polar orthorhombic (Pca21) HfO2 with Sm on 6.25% of the cation sites and compensating vacancies on 1.56% of the O sites (stress-free, one quasi-random Hf30Sm2O63 cell, single domain, axis 1 the long one and 3 along the polarization as counted from fluorite) was studied in LDA (remark: not checked against measurements), where its stress-form piezoelectric constant (e33) equals -1.53 C m⁻², its stress-form piezoelectric constant (e31) equals -1.13 C m⁻², its stress-form piezoelectric constant (e32) equals -1.39 C m⁻², its stress-form piezoelectric constant (e15) equals -0.13 C m⁻² and its stress-form piezoelectric constant (e24) equals 0.68 C m⁻².
Within rev-vdW-DF2, the reaction CH3C(CH2)CHC(CH3)CH2O* → dmpd* + O* on Ru(0001) (dmpd: 2,4-dimethylpentadienyl) (remark: not checked against measurements) is found to have a reaction energy with each species adsorbed separately of -1.14 eV.
the vapor-phase elimination of atomic Br from GeFBr₂ to give GeFBr was studied in r²SCAN-D4//ωB97X-D3(BJ) (remark: not checked against measurements), where its ΔE_diss(0 K) equals 1.56 eV.
Within r2SCAN, a Ga atom (neighbours O at 1.82, 1.84 and 1.86 Å; nearest metal Ga at 3.00 Å; 1.66 Å from the defect) with the most spin in its sphere at an O vacancy (charge +1; the missing O was bonded to 1 In and 2 Ga; nearest metals Ga at 1.7 Å, In at 1.9 Å, Ga at 2.3 Å, Ga at 3.2 Å and Ga at 3.4 Å) in amorphous In-Ga oxide (In:Ga = 1:5) (remark: not checked against measurements; a learned potential made the glass; this method's Ga and In couplings were 30 to 70% too small in two measured radicals; the isotropic part lacks core polarization; this form is never the stable one in HSE06) is found to have an a_iso for ⁶⁹Ga of 1445 MHz, a smallest-magnitude principal value of the ⁶⁹Ga hyperfine tensor of 1378 MHz, a ⁶⁹Ga hyperfine tensor eigenvalue of second-largest magnitude of 1384 MHz and a largest-magnitude principal component of the gallium-69 hyperfine interaction of 1571 MHz.
The 24 Zn atoms in low-density a-InGaZnO₄ (ρ = 5.53 g/cm³) (defect-free, melt-quenched sample 8) was studied in r2SCAN (remark: such values missed their lab check; a learned potential made the glass), where its site-averaged absolute value of C_Q for ⁶⁷Zn (all Zn sites) equals 23.3 MHz, its mean absolute ⁶⁷Zn quadrupolar coupling constant C_Q over the 20 sites coordinated by 4 O atoms equals 23.4 MHz and its mean absolute ⁶⁷Zn quadrupolar coupling constant C_Q over the 3 sites coordinated by 5 O atoms equals 14.9 MHz.
The etch step (*N)2(*NH)SiF + HCl(g) → (*N)2SiClF···*NH2 (HCl adding across the Si-N back bond (to *NH)) on β-Si3N4(0001) with 6.0 OH and 6.0 NH per nm² (1.50 nm² cell) was studied in HSE06-D3(BJ)//r²SCAN+rVV10 with a ωB97M-V cluster correction (remark: r2SCAN+rVV10 missed its lab check on barriers; the surface is metastable, as it has a lower form), where its intrinsic activation barrier (referenced to the adsorbed reactants) equals 1.14 eV, its transition-state energy minus the sum of the isolated reactant energies equals 0.90 eV, its activation barrier in the backward direction from an intermediate equals 0.39 eV and its largest energy rise from any state to a later one on the reaction profile (overall barrier) equals 1.14 eV.
Within transition-state theory on r²SCAN+rVV10, the reaction MoCl5 → MoCl4* + Cl* at a full inhibitor layer of hexafluoroacetylacetone (enol) (bound by Hhfac → C5HO2F6* + ½ H2; 2.0 per nm²), less one molecule per cell, on pristine W(110) (1.48 nm² slab cell, gas phase at 10 Pa) (remark: not checked against measurements; from a constrained structure, not a true saddle; with estimated vibrations) is found to have a log10 of the site-normalised net rate (s⁻¹) at 250 °C, parallel reactions not considered of 4.1, a log10 of the site-normalised net rate (s⁻¹) at 400 °C, parallel reactions not considered of 3.9 and a log10 of the site-normalised net rate (s⁻¹) at 550 °C, parallel reactions not considered of 3.6.
The reaction N-H* + ZrCl4 → N-ZrCl3* + HCl (first ligand exchange) on (101) face of α-cristobalite (SiO₂) bearing 4.9 NH₂ per square nanometre (1.63 nm² surface cell) was studied in RPBE//r²SCAN+rVV10 (remark: r2SCAN+rVV10 missed its lab check on barriers; the surface is metastable, as it has a lower form), where its transition-state energy above the adsorbed reactants equals 1.11 eV, its energy of the activated complex with the isolated reactants taken as zero equals 1.07 eV, its backward activation energy from the adsorbed product complex equals 0.16 eV and its largest energy rise from any state to any later state along the reaction coordinate, including product desorption equals 1.11 eV.
Within r²SCAN+rVV10, the etch step (*Si)(*SiH)2SiF + HF(g) → (*Si)(*SiH)SiF2 + *SiH2 (HF breaking the Si-Si chain bond) on H-covered Si(110) with one adatom bound to each topmost Si (1.25 nm² supercell) is found to have a Si-F distance at the transition state (a bond that the reaction forms) of 1.91 Å, a Si-H distance at the transition state (a bond that the reaction forms) of 1.72 Å, a fluorine–hydrogen separation in the transition state for the bond that breaks of 1.26 Å, a scissile Si–Si bond length in the transition-state geometry of 2.67 Å and a lower bound on the wavenumber of the unstable (imaginary) mode at the TS of 927 cm⁻¹.
polar orthorhombic (Pca21) Hf0.25Zr0.75O2 with Ba on 6.25% of the cation sites and compensating vacancies on 3.12% of the O sites (stress-free, one quasi-random Zr23Hf7Ba2O62 cell) was studied in r²SCAN+rVV10, where its density (ρ) equals 6.969 g cm⁻³ and its ω_eff of the polar phonons equals 294 cm⁻¹.
Within r²SCAN with HSE06 band edges, an interstitial cobalt atom (Coᵢ) in cassiterite (SnO₂) (at the chemical-potential limit giving the lowest formation energy, Δμ(Co) = 0 eV (elemental reference)) (remark: a lower state may be missing; not checked against measurements) is found to have a formation energy E_f of the defect with charge +2 for a Fermi level at the top of the valence band of -3.15 eV.
The reaction O-H* + HfCl4 → O-HfCl3* + HCl at a full inhibitor layer of aniline (bound by aniline + OH* → C6H6N* + H2O; 2.7 per nm²) on amorphous TiO₂ with 4.1 OH/nm² (1.46 nm² slab cell, gas phase at 10 Pa) was studied in transition-state theory on optB88-vdW//r²SCAN+rVV10 (remark: not checked against measurements; from a constrained structure, not a true saddle; one patch of a glass that a learned potential made; with estimated vibrations), where its log10 of the reaction probability at 250 °C equals 0.0.
Within r²SCAN + Boltzmann transport with a constant mean free path, B2 Mg₀.₅Hg₀.₅ (structure optimized with r2SCAN) (remark: this method missed its lab check; the mean Hall coefficient's sign depends on the scattering that is assumed; the bands' parts of the mean Hall coefficient nearly cancel, so unequal scattering could change even its sign) is found to have an ordinary Hall coefficient for ωcτ ≪ 1 at 295 K (RH < 0 for electrons) of -0.219 ×10⁻¹⁰ m³/C.
the gas-phase dissociation SiF3(NEtMe) → SiF2(NEtMe) + F was studied in B2GP-PLYP-D3(BJ)//ωB97X-D3(BJ) (remark: not checked against measurements), where its ΔE_diss(0 K) equals 6.92 eV.
Within r²SCAN+rVV10 on rescaled rev-vdW-DF2 geometries, a substitutional W atom in the top layer of Ir(100) (remark: the same calculation in rev-vdW-DF2 missed its lab check on pure metals; the real surface reconstructs, unlike this one) is found to have a W_Ir defect formation energy with chemical potentials from solid W and solid Ir of -0.27 eV and a seg. energy (ref. like site at depth 3.8 Å, negative favors this site) of 0.68 eV.
the gas-phase ion-pair formation e⁻ + Al(iBu) → Al⁺ + iBu⁻ + e⁻ was studied in B2GP-PLYP-D3(BJ)//ωB97X-D3(BJ) (remark: not checked against measurements), where its 0 K thermochemical threshold energy equals 8.65 eV.
A free-standing 0.95 nm diameter [100] nanowire of PtAl in P213 (24 atoms per repeat, as Al12Pt12) was studied in PBEsol + non-self-consistent spin-orbit coupling on rescaled r²SCAN geometries, where its g(EF), electronic density of states per atom at the Fermi level equals 0.420 states/(eV atom).
Within ωB97M-V//ωB97X-D3(BJ), gaseous CaCl2 (name: calcium dichloride) is found to have an energy change of the cation on relaxation from the neutral geometry of -1.19 eV and an energy of the relaxed anion relative to the anion at the neutral geometry of -0.22 eV.
an isolated system of one neutral helium atom and one neutral manganese atom (state: lowest found, energy reference: free atoms) was studied in scalar-relativistic LDA (remark: not checked against measurements), where its interatomic potential energy U(r) at r = 0.6 Å equals 71.20 eV, its interatomic potential energy U(r) at r = 0.7 Å equals 43.58 eV, its interatomic potential energy U(r) at r = 0.8 Å equals 27.25 eV, its interatomic potential energy U(r) at r = 0.9 Å equals 16.94 eV, its interatomic potential energy U(r) at r = 1 Å equals 10.59 eV and its interatomic potential energy U(r) at r = 1.1 Å equals 6.766 eV.
Within rev-vdW-DF2, substitutional F on the Se site of freestanding single-layer Janus WSSe (2H phase) (remark: not checked against measurements) is found to have an E_form (neutral, F₂(g) and Se(s) reservoirs) of -0.63 eV.
Within rev-vdW-DF2//r²SCAN+rVV10, isopropoxodimethylaluminium adsorbed on bare Mo(110) (1.12 nm² cell) (remark: this method missed its lab check on desorption) is found to have an energy change on adsorption of the intact molecule (negative if bound) of -2.50 eV.
Within CCSD(T)//ωB97X-D3(BJ), the electron-impact fragmentation of TiCl₃(NH₂) gas into the positive ion TiCl₃⁺ and the negative ion NH₂⁻ (remark: not checked against measurements; some of this molecule's thresholds have a large triples correction) is found to have a 0 K thermochemical threshold energy of 11.68 eV.
Within a collision-limit estimate on CCSD(T)//PBE0-D3(BJ), the gas-phase reaction Si(NEtMe)(OMe)3 → Si(OMe)3 + NEtMe (remark: not checked against measurements) is found to have a log10 of an upper bound on the high-pressure rate constant in s⁻¹ at 200 °C of -27.2, a log10 of an upper bound on the high-pressure rate constant in s⁻¹ at 300 °C of -18.9 and a log10 of an upper bound on the high-pressure rate constant in s⁻¹ at 400 °C of -13.1.
the gas-phase dissociation ReO⁻ → Re + O⁻ was studied in ωB97M-V//ωB97X-D3(BJ) (remark: not checked against measurements), where its ΔE_diss(0 K) equals 5.18 eV.